Computed values

formula & symmetry & system & theory & mean outward relaxation of the nearest neighbours around the defect [Å] & largest atomic shift in the host crystal [Å] \\
\hline
MgRh$_{2}$Ga$_{4}$ & P4$_{2}$/mnm & neutral Mg-on-Rh antisite ($\mathrm{Mg_{Rh}}$), 28-site supercell & r2SCAN & 0.105 & 0.344 \\
TiMo$_{2}$Al$_{2}$ & P4/mbm & neutral missing Al atom ($\mathrm{V_{Al}}$), 30-site supercell & r2SCAN & -0.054 & 0.181 \\